Formula  Space group  System  Method  DOS near E_F (about ±0.2 eV) [states/eV per atom]
Ca2In2Bi3 intermetallic  C2/m, #12  (110) face, film thickness 8.7 Å  DFT-r2SCAN  0.546
InSb2Te4  R-3m  sheet, 2 layers  DFT (LDA)  0.427